Computed values

With DFT (r2SCAN), we obtain for nitrogen substituting for carbon next to nitrogen substituting for carbon in 4H-silicon carbide (P6$_{3}$mc) (4H polytype, charge 0, Cs symmetry, atom: the defect's N with the longer distance to its nearest Si, with 4 Si as neighbours) an Einstein frequency along the stiffest axis (all other atoms fixed) of 670 1/cm, an Einstein-oscillator wavenumber ν̃_E for one atom vibrating along its second-stiffest axis in an otherwise rigid lattice of 622 1/cm and an Einstein wavenumber along the softest principal axis (all other atoms fixed) of 457 1/cm.
Calculations on the reaction SiH3Cl* → SiH3* + Cl* on Si-terminated NiSi2(111) with rev-vdW-DF2 (remark: not checked against measurements) yield a reaction energy for separately adsorbed reactants and products of -0.89 eV.